DFT results

La₂MnIr₃ (space group R3̄m), neutral La_Mn, 24-atom cell, chemical potentials of the pure elements by HSE06 (remark: doubtful: it includes the strain energy of another functional's geometry) → formation energy 1.2 eV
MgTaPd₆ (space group P4/mmm) by HSE06 → density of states within about 0.4 eV of the Fermi level 0.278 states/eV per atom
Al₃Ga₂NP₄ (space group P1) by HSE06 → volume 18 Å³/atom
InPS₃Se (space group P1), Cl_S (site 2 of 3), site fraction 1/18 by HSE06 → lattice constant a 5.799 Å, lattice constant b 6.029 Å, lattice constant c 6.280 Å, change in volume per atom 2.293 %
Cu₄Sn₃Bi (space group Pmm2), Cd_Bi, site fraction 1/4 by r2SCAN → lattice constant a 4.182 Å, lattice constant b 5.041 Å, lattice constant c 7.238 Å, mean distance from the doped site to its 6 nearest neighbours 2.738 Å, change in volume per atom -1.396 %
Zr₃Ti₃Sn₂ (space group Pm) by r2SCAN → formation energy -0.3 eV/atom
SnPt₂O₆ (space group C2/m) by r²SCAN+D3(BJ) → volume 12 Å³/atom
ScHfTi₂Sb₂ (space group I4mm), (100) face, 7.9 Å thick film by HSE06 → work function 3.9 eV
HgZn₅Te₆ (space group P3m1), neutral V_Te (site 4 of 6), 36-atom cell, chemical potentials of the pure elements by PET-MAD-S 1.6 (machine-learned potential) → formation energy 1.6 eV
Au₂Zn₂In (space group P4/mbm) by HSE06 → calculated band gap 0.0 eV
body-centered cubic gold, Co_Au, x_Co = 3.12% by PBEsol → density of states within about 0.4 eV of the Fermi level 0.372 states/eV per atom, spin polarisation near the Fermi level -24.62 %, net spin moment of the cell 1.772 μB, largest spin moment on one atom 1.848 μB
La₃CoGaS₇ (space group P6₃) by B3PW91 → calculated widest gap near the Fermi level 2.154 eV, calculated gap between filled and empty levels 2.154 eV, largest spin moment on one atom 2.523 μB